DFT results

| Formula | Space group | Functional | ΔEf [eV atom⁻¹] |
|---|---|---|---|
| CaSiSeO6 | P312 | DFT-r2SCAN | -2.13 |